Simulation summary

Ti10Ga6N (P-31m), W substituting for Ti (site 2 of 3), 1 in 20; DFT (PBEsol); density of states within about 0.4 eV of the Fermi energy: 0.883 states/eV per atom
Sc2AuAg3 (P4mm), W substituting for Sc (next to 9 Ag and 1 Au), 1 in 8; DFT (r2SCAN); density of states within about 0.4 eV of the Fermi energy: 0.361 states/eV per atom
Zn2Pd8Se (#123), P_Se, 1 in 4; r2SCAN+SOC; density of states within about 0.4 eV of the Fermi energy: 0.626 states/eV per atom
NiO2F (#20), neutral O_i, 32-atom cell; r2SCAN+rVV10; density of states within about 0.4 eV of the Fermi energy: 0.169 states/eV per atom; spin polarisation near the Fermi level: 93.54 %; M_tot per cell: 8 μ_B; maximum spin magnetic moment on a single atom: 1.345 μ_B
ruthenium(IV) oxide (RuO2) (#205), Lu_Ru, 1 in 8; hybrid DFT (HSE06); density of states within about 0.4 eV of the Fermi energy: 0.279 states/eV per atom
CoCr15Mo4Sc4 (#160); DFT (LDA); density of states within about 0.4 eV of the Fermi energy: 0.979 states/eV per atom
MoWTa2Se8 (#187), Cl_Se (site 2 of 4), 1 in 32; DFT (r2SCAN); density of states within about 0.4 eV of the Fermi energy: 0.375 states/eV per atom
Bi2Lu2Cs2S (#139); MS-B86bl; density of states within about 0.4 eV of the Fermi energy: 0.266 states/eV per atom
RuSn2 (I4/mcm), Pd substituting for Ru, 1 in 8; hybrid DFT (HSE06); density of states within about 0.4 eV of the Fermi energy: 0.408 states/eV per atom
AlGaAu2Ba (#67); HSE12s; density of states within about 0.4 eV of the Fermi energy: 0.488 states/eV per atom
IrCs2Br5 (#123); DFT (PBEsol); density of states within about 0.4 eV of the Fermi energy: 0.737 states/eV per atom; spin polarisation near the Fermi level: -21.07 %; maximum spin magnetic moment on a single atom: 0.397 μ_B
ScLu3Ge4 (#8); DFT (PBEsol); density of states within about 0.4 eV of the Fermi energy: 0.459 states/eV per atom; G_VRH: 61.01 GPa; Hill Young's modulus EH: 150.5 GPa; largest normal-mode wavenumber at the simulation cell's Brillouin-zone center: 239.4 cm-1; mixing energy relative to ScGe and LuGe in the Cmcm structure: 6.454 meV/atom; ν (Hill average): 0.233
GaPtRh6 (#12); DFT (PBEsol); density of states within about 0.4 eV of the Fermi energy: 1.215 states/eV per atom
Co2PdNi (I-4m2), neutral Pd vacancy, 32-atom cell; r2SCAN+rVV10; density of states within about 0.4 eV of the Fermi energy: 0.851 states/eV per atom; spin polarisation near the Fermi level: -69.38 %; M_tot per cell: 39.43 μ_B; maximum spin magnetic moment on a single atom: 2.115 μ_B
CoAl4 (#12); DFT (PBEsol); density of states within about 0.4 eV of the Fermi energy: 0.344 states/eV per atom
Sn2TaHfS8 (#12), Ge_Sn, 1 in 4; HISS+SOC; density of states within about 0.4 eV of the Fermi energy: 0.163 states/eV per atom
GaNi2S3 (#9), neutral Ga_Ni (site 2 of 2), 36-atom cell; rMS-RPBEl; density of states within about 0.4 eV of the Fermi energy: 0.711 states/eV per atom
VCr4Al (F-43m); HSE12s; density of states within about 0.4 eV of the Fermi energy: 0.372 states/eV per atom
AuCuNi6Hf8 (#8); hybrid DFT (HSE06); density of states within about 0.4 eV of the Fermi energy: 0.483 states/eV per atom
MnIr2Al3 (P4/mmm); r2SCAN+rVV10; density of states within about 0.4 eV of the Fermi energy: 0.301 states/eV per atom; spin polarisation near the Fermi level: -19.35 %; maximum spin magnetic moment on a single atom: 3.031 μ_B
Ti5Ge2Sb (#140), neutral V_Sb, 32-atom cell; r2SCAN+SOC; density of states within about 0.4 eV of the Fermi energy: 1.065 states/eV per atom
Ga6Co5 (#71); hybrid DFT (HSE06); density of states within about 0.4 eV of the Fermi energy: 0.287 states/eV per atom
Cu5Mo (#123), Au_Cu (site 2 of 3), 1 in 45; DFT (PBEsol) (remark: doubtful); density of states within about 0.4 eV of the Fermi energy: 0.473 states/eV per atom
Nb5TaAs2P4 (#8), neutral O_i, 36-atom cell; hybrid DFT (HSE06); density of states within about 0.4 eV of the Fermi energy: 0.177 states/eV per atom
Y2AuZn (P4/mmm), neutral Au vacancy, 32-atom cell; MS-PBEl; density of states within about 0.4 eV of the Fermi energy: 0.687 states/eV per atom
Mo2NbTaC2 (#156), W_Ta, 1 in 4; TM; density of states within about 0.4 eV of the Fermi energy: 0.395 states/eV per atom
Ir3Ca5O12 (#189), Mn_Ir, 1 in 6; DFT (PBEsol) (remark: doubtful: the cells may be in different spin or electronic states, so their differences needn't come from the stated change); density of states within about 0.4 eV of the Fermi energy: 0.351 states/eV per atom
NiPt5As (#47), Pb_As, 1 in 4; DFT (PBEsol); density of states within about 0.4 eV of the Fermi energy: 1.113 states/eV per atom; M_tot per cell: 0.000 μ_B; maximum spin magnetic moment on a single atom: 0.653 μ_B
AlRuZr (#157), neutral V_Zr, 27-atom cell; DFT (r2SCAN); density of states within about 0.4 eV of the Fermi energy: 0.609 states/eV per atom
4Hb-tantalum(IV) sulfide, Gd_Ta (site 2 of 2), 6.25% Gd; rVV10+SOC; density of states within about 0.4 eV of the Fermi energy: 0.509 states/eV per atom; maximum spin magnetic moment on a single atom: 6.728 μ_B; maximum absolute local orbital moment: 0.020 μ_B
ScHf3Ir12 (P4/mmm); vdW-DF2; density of states within about 0.4 eV of the Fermi energy: 0.826 states/eV per atom
Hf3Ge2 (#127), In_Hf (4-fold site), 1 in 18; DFT (r2SCAN); density of states within about 0.4 eV of the Fermi energy: 0.477 states/eV per atom